1. bare Cu(111) versus methylated amorphous SiO2 (a model of SiOCH), with 2.8 Si-CH3 and 1.4 OH per nm², initial uptake of bis(ethylcyclopentadienyl)ruthenium after the inhibitor benzenethiol (100 Pa; a layer with a one-molecule gap in each cell wherever it stays), precursor at 10 Pa: transition-state theory on r²SCAN+rVV10 (no better than guessing on published processes) (remark: this method missed its lab check on sticking probabilities; first steps on ideal surfaces, not a film's selectivity; one patch of a glass that a learned potential made; the limits are for a further step that takes 1 s or no time; the slab may have a lower form; this approach missed its lab check on selectivity; uptake on Cu(111) may be too high; uptake on SiOCH may be too high) lower limit of log10 of the uptake rate on Cu(111) over that on SiOCH (150 °C) -9.4, upper limit of log10 of the uptake rate on Cu(111) over that on SiOCH (150 °C) -5.5